DFT results

GeI₂ (R3̄m, no. 166) | r2SCAN+D4 | vacuum-level shift from one side of a freestanding layer to the other: 0.00 eV
SrZnCl₄ (I4₁/a, no. 88) | HSE | calculated minimum direct band gap: 5.98 eV
IrGe₃ (Im3̄, no. 204) | r²SCAN | calculated energy gap: 0.0 eV
MgNi₂B₂ (C2/c, no. 15) | r²SCAN | D_calc: 5.02 g/cm3 | atomisation energy per atom: 4.94 eV atom⁻¹ | N(EF): 0.179 per eV per atom
SrCaMn2O6 (Pmc21) | r2SCAN+U | mean atomic volume: 11 Å³/atom
FePtBe₂ (I4/mmm, no. 139) | r²SCAN | net magnetic moment μ: 0.0 Bohr magnetons per atom
Tl₂PdBr₅Cl (I4, no. 79) | HSE | calculated minimum direct band gap: 1.29 eV
Ta₂VCo₃ (R3̄m, no. 166) | GGA-PBE | D_calc: 12.35 g/cm3 | formation energy with respect to competing phases: -40 meV/atom | atomisation energy per atom: 6.40 eV atom⁻¹ | N(EF): 1.09 per eV per atom